Relaxed structures from a DFT study of an O vacancy near the interface of amorphous ZrO2 on amorphous Al2O3

They can include metastable forms and reference structures, such as a clean host or a free molecule. Learned potentials proposed many of the starting structures, and made any amorphous part.

A periodic cell (Al104O315Zr80), relaxed in HSE06:
499
Lattice="11 11 0 -11 11 0 0 0 23.5601" pbc="T T T"
Al 3.267 7.137 0.089
Al 3.275 18.132 0.096
O 0.699 4.508 0.151
Zr 0.012 6.553 0.164
O 0.7 15.508 0.165
Zr 0.011 17.553 0.181
Zr 1.098 9.467 0.397
Zr -6.386 13.23 0.43
Zr 4.624 13.242 0.43
Zr 1.093 20.464 0.398
O -1.395 3.076 0.524
O -3.877 7.266 0.471
O 7.102 7.265 0.489
O -1.4 14.08 0.531
O 3.721 5.415 0.555
O -8.713 11.146 0.588
O 2.284 11.15 0.587
O 3.727 16.408 0.561
Zr -2.888 12.793 0.807
Zr 8.119 12.777 0.81
O -0.907 8.279 1.061
Zr -2.954 8.902 1.06
Zr 8.028 8.918 1.069
Zr -6.535 9.973 1.053
Zr 4.473 9.981 1.05
O -0.92 19.272 1.067
O 1.646 7.558 1.26
O 1.651 18.556 1.275
O -6.636 7.753 1.439
O 4.363 7.761 1.431
O -2.442 10.944 1.417
O 8.577 10.932 1.4
O -3.593 4.999 1.601
O -3.596 15.994 1.594
O 0.855 1.948 1.681
O -4.701 9.792 1.738
O 0.856 12.952 1.688
O 6.298 9.812 1.76
Zr -5.676 5.759 1.91
Zr 5.321 5.77 1.898
O -6.66 12.052 1.996
O 4.326 12.063 1.992
O -6.021 14.654 2.001
O 4.985 14.651 2.011
O -0.782 5.853 2.107
O -0.782 16.847 2.115
Zr -0.008 3.813 2.163
Zr -0.004 14.816 2.186
O 0.747 9.812 2.386
O 0.736 20.812 2.387
O -4.048 12.628 2.582
O 6.94 12.603 2.551
O -7.699 9.847 2.698
O 3.309 9.857 2.69
Zr -8.93 11.585 2.767
Zr 2.072 11.582 2.771
O 1.58 4.319 3.111
Zr -0.342 8.042 3.065
O -2.511 8.947 3.112
O 8.482 8.947 3.119
O 1.582 15.32 3.135
Zr -0.377 19.06 3.072
Zr 2.962 18.905 3.246
Zr 2.988 7.922 3.256
Zr -2.727 5.345 3.404
O 3.929 6.126 3.383
O -4.356 6.7 3.372
O 6.645 6.703 3.372
Zr -3.595 10.785 3.387
Zr -2.74 16.337 3.397
O 3.915 17.111 3.383
Zr 7.406 10.791 3.455
O -1.526 3.603 3.56
Zr -5.834 13.387 3.6
Zr 5.185 13.357 3.59
O -1.534 14.592 3.57
O 1.273 7.065 3.894
O 1.233 18.098 3.922
O 3.307 12.546 4.135
O -7.715 12.586 4.113
O -1.984 11.683 4.247
O 9.074 11.724 4.169
O -4.066 14.934 4.217
O 6.94 14.915 4.204
O -1.597 6.957 4.38
O -1.624 17.948 4.385
O -4.895 9.609 4.479
O 6.06 9.57 4.47
O -10.018 11.722 4.472
O 0.975 11.723 4.47
Zr 2.652 4.99 4.619
Zr 2.689 15.957 4.642
O -6.603 14.915 4.698
O 4.422 14.878 4.712
Zr -3.522 7.957 4.87
Zr 7.458 7.96 4.864
O -0.064 8.952 4.955
Zr -2.667 13.492 5.019
Zr 8.352 13.488 4.996
O -0.125 19.959 4.973
O -7.516 8.38 5.122
O 3.477 8.414 5.135
O 6.515 12.404 5.072
O -4.556 12.492 5.152
Zr -0.596 10.811 5.536
Zr 10.387 10.832 5.521
O 8.459 9.687 5.647
O 1.83 3.396 5.67
O -3.455 5.976 5.673
O -2.449 9.561 5.709
O 1.83 14.378 5.679
O -3.499 16.994 5.702
Zr -8.673 12.394 5.967
Zr 2.333 12.387 5.974
Zr 5.865 15.736 5.976
Zr -5.189 15.756 5.996
Zr -0.092 7.159 6.083
Zr -6.215 9.443 6.146
Zr -0.077 18.151 6.063
O 1.609 5.941 6.168
Zr 4.789 9.453 6.171
O 1.624 16.912 6.164
O -0.996 1.912 6.266
O -0.769 5.173 6.285
O -6.864 11.402 6.286
O -0.971 12.931 6.27
O -0.766 16.183 6.308
O 4.147 11.424 6.366
O 4.158 5.91 6.473
O 4.174 16.875 6.46
O -4.493 8.321 6.645
O -3.249 3.481 6.665
O 6.515 8.329 6.655
O -3.235 14.49 6.683
O -9.721 10.86 6.779
O 1.281 10.86 6.778
Zr 0.759 4.131 7.225
O -6.114 14.254 7.185
O 4.954 14.256 7.201
Zr 0.764 15.124 7.234
Zr -5.264 12.407 7.429
O 1.135 19.081 7.438
Zr -2.462 5.239 7.515
O 1.116 8.107 7.454
Zr 5.748 12.4 7.53
Zr -2.499 16.282 7.483
Zr -3.19 9.709 7.578
Zr 7.827 9.7 7.579
O -1.07 10.477 7.606
O 9.921 10.45 7.581
O -3.223 11.811 7.607
O -1.597 18.342 7.608
Zr 2.875 6.911 7.701
O -1.569 7.276 7.66
O 7.782 11.81 7.678
Zr 2.903 17.89 7.669
O 1.562 2.312 7.915
O -4.522 5.317 7.938
O -5.179 10.358 7.917
O 1.618 13.313 7.934
O -7.211 8.724 7.956
O 3.781 8.737 7.976
O 5.84 10.339 7.965
O -4.568 16.272 7.967
Zr -1.443 12.604 8.236
Zr -1.424 1.602 8.252
O -0.974 3.726 8.406
O -0.967 14.722 8.421
Zr 0.748 20.86 8.445
O 1.576 5.437 8.539
Zr 0.756 9.89 8.47
O 1.593 16.439 8.546
O -7.023 11.987 8.869
O 4.092 12.023 9.017
Zr -5.881 15.205 9.036
Zr 5.186 15.252 9.02
O -4.843 13.393 9.212
O 6.231 13.44 9.248
O 4.149 17.059 9.443
O 0.009 0.705 9.515
O 4.121 6.046 9.457
O 8.378 9.242 9.494
O -2.629 9.251 9.472
Zr -6.673 10.044 9.536
O 0.021 11.759 9.53
O -2.386 16.621 9.496
O -2.375 5.572 9.551
Zr 4.338 10.022 9.579
O 3.322 14.62 9.71
O 3.228 3.629 9.765
O -8.797 10.396 9.798
O 2.217 10.451 9.811
Zr -8.718 12.773 9.767
Zr 2.243 12.802 9.824
Zr -1.524 7.437 9.911
Zr -1.528 18.445 9.92
O 0.06 8.721 10.035
O 0.087 19.669 10.032
O -2.008 2.175 10.118
O -2.062 13.157 10.098
O 2.27 7.389 10.244
O -5.22 8.513 10.177
O 5.794 8.515 10.188
O 2.336 18.374 10.317
Zr 2.159 5.343 10.483
Zr -1.432 15.065 10.544
Zr 2.261 16.278 10.462
O 0.829 3.758 10.646
Zr -1.376 4.06 10.617
O 0.981 14.68 10.649
O -5.147 10.967 10.665
O 5.821 10.948 10.783
O -0.364 6.084 11.1
Zr 4.544 7.23 11.101
Zr -6.511 7.294 11.105
Zr -5.362 12.909 11.125
Zr 5.53 12.9 11.076
O -5.391 15.039 11.063
O 5.614 15.059 11.065
O -0.422 16.991 11.093
Zr -3.707 9.622 11.182
Zr 7.306 9.614 11.21
O 3.664 9.066 11.446
O -7.271 12.581 11.449
Zr -0.784 0.859 11.456
O -7.322 9.13 11.454
Zr -0.813 11.887 11.461
O 3.626 12.659 11.502
O -2.542 7.857 11.585
Zr 1.559 8.922 11.559
O -2.489 18.863 11.634
Zr 1.576 19.936 11.556
O 1.313 1.456 11.725
O 1.229 12.443 11.813
O -2.757 11.33 11.933
O 8.26 11.317 11.917
O -2.734 4.469 12.135
O 6.246 6.513 12.131
Al -4.15 15.772 12.079
O 3.25 5.947 12.198
O -4.813 6.567 12.203
O -0.87 13.852 12.196
O 3.284 16.895 12.209
O -0.804 2.735 12.257
Al -4.455 4.834 12.273
O -0.041 10.115 12.275
O -0.025 21.114 12.277
Al 0.897 3.187 12.359
Al 0.87 14.199 12.378
Al -0.207 17.236 12.841
Al -0.214 6.281 12.869
Al -8.252 12.223 12.907
O -4.516 13.075 12.946
O 6.452 13.094 12.882
O 1.142 7.465 13.014
Al 2.695 12.226 12.962
O 1.132 18.438 12.988
Al -3.432 7.353 13.11
Al -3.445 18.299 13.114
O 0.696 4.791 13.217
O -4.023 9.102 13.151
O 6.962 9.064 13.165
O 0.727 15.789 13.238
O -8.884 10.474 13.389
O 2.104 10.475 13.425
O 2.216 2.891 13.54
Al -2.886 12.339 13.511
Al 8.112 12.347 13.476
O 2.176 13.882 13.592
O -1.878 17.174 13.635
O -1.882 6.322 13.685
Al 2.777 6.598 13.811
O 4.23 11.653 13.834
O -1.138 11.811 13.802
O 9.824 11.751 13.835
Al 2.752 17.572 13.803
O -6.765 11.652 13.855
O -4.256 15.658 13.934
O -4.368 4.631 14.034
Al -10.678 10.677 14.049
Al 0.317 10.677 14.044
Al -2.581 4.562 14.122
O -7.452 8.177 14.13
O 3.548 8.203 14.167
Al -2.543 15.57 14.336
O -2.357 2.826 14.426
Al -7.433 10.008 14.425
Al 3.578 10.024 14.444
Al -5.367 12.512 14.431
Al 5.621 12.543 14.372
O -2.342 13.828 14.458
O 4.439 5.907 14.626
O -3.946 11.446 14.711
O 7.026 11.473 14.675
O 4.391 16.871 14.676
Al 1.528 4.066 14.841
Al -4.146 9.675 14.828
Al 6.859 9.71 14.815
O -4.219 7.337 14.9
O 6.816 7.299 14.917
Al 1.512 15.085 14.865
O 0.841 1.188 15.08
Al -0.788 2.119 15.073
O 0.836 12.179 15.13
Al -0.772 13.119 15.108
O 1.987 5.806 15.246
Al -6.094 7.542 15.186
Al 4.923 7.562 15.195
Al -5.503 15.666 15.202
Al 5.419 15.625 15.299
O 1.956 16.827 15.267
O -5.824 9.49 15.414
O 5.2 9.496 15.428
O -0.218 9.647 15.382
O -0.199 20.641 15.389
O -0.178 3.829 15.48
O 5.226 13.828 15.54
O -5.726 13.894 15.482
O -0.203 14.856 15.505
O -2.786 9.175 15.841
O 8.212 9.204 15.836
O -2.578 5.209 15.964
O -7.995 10.734 15.951
O 3.063 10.791 15.97
O -2.572 16.215 16.043
Al -2.805 7.309 16.088
Al -2.813 18.369 16.136
O 2.38 3.157 16.167
Al -8.824 12.303 16.224
O 2.361 14.184 16.197
Al 2.18 12.326 16.25
O -1.03 7.083 16.381
O -1.038 18.098 16.391
Al -1.7 10.417 16.546
Al 9.322 10.431 16.542
O -1.417 12.216 16.487
O 9.607 12.226 16.485
Al -0.777 5.178 16.604
Al 0.042 8.464 16.674
Al -0.76 16.205 16.663
Al 0.058 19.47 16.684
O -6.669 7.385 16.858
O 4.337 7.373 16.854
Al 2.227 6.233 16.987
O -5.152 15.888 17.033
Al 2.253 17.251 17.003
Al -6.659 10.319 17.142
O 5.847 15.881 17.057
Al 4.34 10.318 17.193
O -5.766 11.803 17.217
O 1.61 7.912 17.331
Al 5.488 13.427 17.316
Al -5.521 13.475 17.255
O 1.622 18.924 17.343
O 5.278 11.756 17.438
Al -3.366 4.646 17.499
O 0.688 5.495 17.534
O 7.234 13.846 17.523
O -3.77 13.859 17.535
Al -3.392 15.661 17.546
O 0.71 16.517 17.57
O -3.651 7.164 17.678
Al 8.49 12.654 17.747
O -3.656 18.173 17.703
O -0.651 9.712 17.808
O -2.994 10.969 17.829
O 8.02 10.973 17.822
Al -2.528 12.65 17.754
O -0.646 20.713 17.811
O -8.556 12.519 17.935
Al 2.511 3.36 17.958
Al 5.601 7.639 18.018
Al -5.384 7.657 18.006
O 2.464 12.535 17.955
Al 2.525 14.379 17.984
O -1.444 4.358 18.101
O 3.159 5.167 18.059
O 3.181 16.18 18.078
O -5.439 9.397 18.181
O 5.537 9.364 18.208
O -1.416 15.381 18.152
O -8.003 10.067 18.402
O 2.962 10.063 18.403
Al 4.864 4.982 18.602
O -6.616 14.163 18.553
O 4.389 14.17 18.583
Al 4.893 15.991 18.631
Al 2.114 8.646 18.876
Al -4.072 10.197 18.938
Al 6.894 10.231 18.914
Al 2.133 19.66 18.881
O 1.137 3.536 19.132
Al 0.119 5.041 19.218
O -3.413 5.098 19.24
O 1.153 14.54 19.158
Al 0.135 16.038 19.249
O -1.901 2.049 19.321
O -1.907 13.056 19.321
O -3.403 16.117 19.272
O -5.693 6.599 19.357
O 5.279 6.573 19.354
Al -0.324 10.375 19.424
Al -0.325 21.375 19.429
Al -3.008 6.923 19.458
Al -8.346 11.496 19.45
Al 2.66 11.496 19.46
Al -3.005 17.957 19.481
O -1.275 6.806 19.659
O -3.333 8.807 19.724
O 7.647 8.839 19.72
O -1.279 17.853 19.692
Al -2.214 3.825 19.772
O 0.649 8.967 19.83
O -10.166 11.628 19.76
O 0.836 11.627 19.765
Al -2.204 14.833 19.792
O 0.667 19.98 19.837
O 1.113 6.224 20.165
O 3.019 7.919 20.176
O 1.107 17.229 20.195
O 3.025 18.915 20.179
O -4.331 11.412 20.274
O 6.67 11.416 20.284
Al 0.97 2.309 20.395
Al 0.98 13.303 20.413
O -5.691 15.424 20.438
O 5.309 15.441 20.448
O -8.274 13.001 20.456
O 2.73 12.995 20.479
Al -0.011 7.528 20.598
O -1.579 10.786 20.566
O 9.428 10.782 20.578
Al -7.053 14.215 20.583
Al 3.949 14.218 20.589
Al 0.001 18.551 20.619
O -0.77 4.211 20.74
Al -2.772 12.277 20.715
Al 8.232 12.273 20.715
O -7.287 10.627 20.773
O 3.72 10.627 20.765
O -0.765 15.217 20.764
Al 2.672 6.307 21.016
O 7.797 14.034 21.046
Al 2.674 17.307 21.028
O -3.203 14.033 21.053
Al -5.312 6.075 21.182
Al 5.683 6.069 21.17
O -3.751 6.927 21.179
O -3.773 17.953 21.179
O 2.957 4.523 21.356
Al -3.774 8.659 21.432
Al 7.215 8.687 21.425
Al -7.064 8.873 21.398
Al 3.934 8.874 21.395
Al -5.759 11.272 21.448
O 2.957 15.524 21.363
Al 5.242 11.278 21.451
O -5.969 13.217 21.6
O 5.035 13.227 21.605
O -5.359 9.351 21.684
O 5.631 9.363 21.707
Al -4.657 14.455 21.845
O -6.703 6.948 21.945
O 4.294 6.948 21.937
Al 6.351 14.456 21.852
O 0.43 2.406 22.108
O 0.431 13.405 22.121
O 0.022 8.034 22.3
Al -1.504 10.628 22.318
Al 9.494 10.627 22.33
O 0.051 19.058 22.324
O -2.563 12.014 22.487
O 8.436 12.014 22.485
Al -0.683 3.842 22.561
O -4.652 5.062 22.6
O -2.626 9.298 22.601
O 8.37 9.295 22.605
Al -0.678 14.846 22.577
O -4.647 16.063 22.587
O 1.925 6.346 22.667
O 1.928 17.344 22.681
O -1.612 5.481 22.955
O -1.612 16.494 22.964
Al 2.466 4.545 23.124
O -7.901 8.924 23.064
O 3.092 8.928 23.056
O 0.025 10.935 23.082
Al 2.467 15.545 23.132
O 0.029 21.944 23.086
O -5.941 11.336 23.227
O 5.059 11.349 23.229
O 2.746 2.774 23.45
Al 1.242 1.535 23.509
Al -3.282 5.697 23.522
Al 1.251 12.544 23.518
O -4.451 13.689 23.505
O 6.559 13.691 23.507
O 2.748 13.777 23.457
Al -3.288 16.709 23.519
